First-principles data

crystal  symmetry  case  functional  remark  result
Ba7Cu24ZnO32  P1, no. 1  -  r²SCAN+U  -  bulk modulus K 79 GPa
Cu2HgIn2S5  C2221, no. 20  -  HSE06  -  theoretical E_g (direct) 0.94 eV; theoretical band gap with SOC 0.93 eV
VAsO4  Pbcn, no. 60  (010) surface  band alignment in G0W0 (on r²SCAN's bands)  a learned potential puts a cut that couldn't be used 0.06 J/m² lower; the crystal distorts in a learned potential  IP (G0W0) 9.57 eV; depth of the G0W0 conduction band minimum below the vacuum level at the most stable surface 5.12 eV
MgGeTeO6  P-31c, no. 163  neutral point defect Va_{O}, O-rich  HSE06  -  formation enthalpy 2.99 eV
Rb2TeSe4  C2/m, no. 12  -  HSE06  -  theoretical E_g (direct) 1.79 eV; theoretical band gap with SOC 1.63 eV
Sc2ZrC2  R-3m, no. 166  (0001) surface  r²SCAN  -  surface energy per unit area 0.96 J m⁻²
Zr2Ti2Co2Ga5  P2/m, no. 10  (001) surface, slab: large  RPBE  -  RPBE ΔE_ads(*N) -1.17 eV
In2GeTe4  I-4, no. 82  -  r²SCAN+rVV10  -  V/N 36.1 A^3/atom